LAK on r2SCAN geometries predicts that MgZnO2 (Pmc21) with W on 6.25% of the Zn sites (1.3×10²¹ cm⁻³) (ordered alloy, periodic array of neutral dopants, at the undoped r2SCAN lattice, site symmetry 1, no spin-orbit coupling) (remark: not checked against measurements; another form is close in energy, and other methods may prefer it) has a calculated mean energy of the second-lowest majority-spin impurity band in the gap above the valence band edge of 2.38 eV, a calculated E − E<sub>V</sub> at the bottom of the second-lowest majority-spin in-gap impurity band of 2.37 eV, a calculated top edge of the second-lowest spin-majority impurity band in the band gap relative to the valence band maximum of 2.40 eV, a fractional occupancy of the second-lowest impurity band in the band gap, majority spin of 100 %, a W site projection of the second-lowest spin-majority in-gap defect band of 66 % and a 2nd-lowest majority-spin in-gap IB weight on W's neighbors of 16 %.